Simulation summary

| compound | theory | weight resistivity due to phonon scattering (T = 300 K) [μΩ cm g/cm³] |
|---|---|---|
| NaCl-type scandium monobismuthide | derived from the Boltzmann equation for a metal (on r2SCAN's electron-phonon coupling, with PBEsol's spin-orbit correction) | 191.0 |